crystal  space group  method  remark  top zone-centre optical mode [cm-1]
pyrite-type RuS2  Pa-3  r²SCAN  without LO-TO splitting  430